Mn2Bi [Cmcm] was studied in r2SCAN meta-GGA, where its mean atomic volume equals 22.4 Å³ per atom.
Within r2SCAN meta-GGA, LaPt₂B₂C [I4/mmm] is found to have a mean atomic volume of 13.5 Å³ per atom.
Within r2SCAN meta-GGA, Re₃RuO [P-3m1] is found to have a mean atomic volume of 13.6 Å³ per atom.
Sr3TaF11 [P21/c] was studied in r²SCAN+rVV10, where its mean atomic volume equals 13.9 Å³ per atom.
MgCd₃Sb₈Si₂Br₁₆ [P3m1] was studied in r²SCAN+rVV10, where its mean atomic volume equals 32.9 Å³ per atom.
Ba5Sr3Ca8Si8 [Pm] was studied in r²SCAN+rVV10, where its mean atomic volume equals 31.7 Å³ per atom.
SrCu2SiS4 [P3121] was studied in r2SCAN meta-GGA, where its mean atomic volume equals 19.9 Å³ per atom.
Zr2BS [P63/mmc] was studied in r2SCAN meta-GGA, where its mean atomic volume equals 16.5 Å³ per atom.